Computed values

[PET-OMat-S (machine-learned potential)] ZnNbSc2 (P4/mmm), biaxially strained by -1.2% in the (100) plane (remark: without LO-TO splitting): highest zone-center phonon = 228 cm⁻¹
[r²SCAN] Y5B (R-3m) (remark: without LO-TO splitting): highest zone-center phonon = 430 cm⁻¹
[HSE] InCuSr2O3S (P4/nmm), biaxially strained by -0.8% in the (001) plane (remark: without LO-TO splitting): highest zone-center phonon = 672 cm⁻¹
[GGA-PBEsol] Cu4NiTa (F-43m) (remark: without LO-TO splitting): highest zone-center phonon = 419 cm⁻¹